Simulation summary

formula  symmetry  system  theory  remark  formation energy [eV/atom]
C$_2$H$_6$Cd  No. 14  -  HSE06+D3(BJ)  doubtful: it includes the strain energy of another functional's geometry  -0.01
MgHg4S3Se2  R3m  -  DFT (r2SCAN)  -  -0.51
Fe$_8$Al$_3$ intermetallic  No. 166  spins ferromagnetic  MS2  doubtful: it includes the strain energy of another functional's geometry  -0.18
copper rhodium bromide (Cu$_2$RhBr$_6$)  No. 148  -  r2SCAN+D3(BJ)  -  -0.63
Cs2LiTiCl6  P-3m1  -  DFT (r2SCAN)  -  -2.19
TiW$_2$Se$_4$Te$_2$  No. 156  -  DFT (r2SCAN)  doubtful: it includes the strain energy of another functional's geometry  -0.56
Ru$_4$Zn$_3$Sn intermetallic  No. 139  -  DFT (LDA)  -  0.08
LaCu$_2$BiO$_2$Te$_2$  No. 35  -  DFT-PBEsol  -  -1.24